Calculated properties

Within DFT (r2SCAN), MgNiPdIn (space group No. 216) is found to have a formation energy of -0.42 eV/atom.
Within r2SCAN+D4, beta-NaFeO2-type CdGeN₂ is found to have a formation energy of -0.16 eV/atom.
Bi₄Th₃O₁₁I₂ (space group No. 8) was studied in r2SCAN+rVV10, where its formation energy equals -2.55 eV/atom.
Within r2SCAN+U, NiCo2TiO5 (space group P1) is found to have a formation energy of -1.85 eV/atom.
Mn₂NiIr (space group No. 47) was studied in DFT (r2SCAN), where its formation energy equals -0.36 eV/atom.
NiSe2 (space group P-3m1) was studied in r2SCAN+rVV10, where its formation energy equals -0.34 eV/atom. In the lab, NiSe2 (Pa-3) shows a formation enthalpy of -108.78 kJ/mol.
RaN₆ (space group No. 2) was studied in DFT (r2SCAN), where its formation energy equals -0.18 eV/atom.
β-SrBr₂ (space group No. 225) was studied in DFT (r2SCAN), where its formation energy equals -2.41 eV/atom. Measurements on SrBr2 (P4/n) find a formation enthalpy of -717.6 kJ/mol, or -2.479 eV/atom (298 K).
Within DFT (r2SCAN), Ca₅LaAu₂ (space group No. 26) is found to have a formation energy of -0.47 eV/atom.
Li₃MoCl₆ (space group No. 160) was studied in r2SCAN+D4, where its formation energy equals -1.72 eV/atom.
Within r2SCAN+rVV10, K₃HgCl₃ (space group No. 221) is found to have a formation energy of -1.50 eV/atom.
Cs₂TlMnCl₆ (space group No. 166) was studied in PBE+U, where its formation energy equals -1.69 eV/atom.
Ag3Ta4O12 (space group Im-3) was studied in DFT (r2SCAN), where its formation energy equals -2.32 eV/atom.
Mg₂BiI (space group No. 122) was studied in DFT-PBE, where its formation energy equals -0.41 eV/atom.
NiMo3Te4 (space group P-1) was studied in DFT-PBE, where its formation energy equals -0.22 eV/atom.
Within DFT (r2SCAN), Am₂Mo₃Si₄ (space group No. 14) is found to have a formation energy of -0.50 eV/atom.
Within r2SCAN+D4, As2O3 (space group Cc) is found to have a formation energy of -1.29 eV/atom. Experimentally, As2O3 (phase not stated) has a formation enthalpy of -154.1 kcal/mol (298 K).
Ba₃Bi₂CrO₃ (space group No. 187) was studied in DFT (r2SCAN), where its formation energy equals -1.97 eV/atom.
Within DFT (r2SCAN), NiF₄ (space group No. 12) is found to have a formation energy of -1.54 eV/atom.
Li6NiN3 (space group Cmcm) was studied in DFT (r2SCAN), where its formation energy equals -0.31 eV/atom.
HgAl₂(PO₄)₂ (space group No. 121) was studied in DFT (r2SCAN), where its formation energy equals -2.60 eV/atom.
Fe5Nb2O12 (space group R3) was studied in r2SCAN+rVV10, where its formation energy equals -2.07 eV/atom.
Within HSEsol, BaCu2S2 (space group Pnma) is found to have a formation energy of -1.19 eV/atom.
FeVO3 (space group C2/m) was studied in r2SCAN+rVV10, where its formation energy equals -2.19 eV/atom.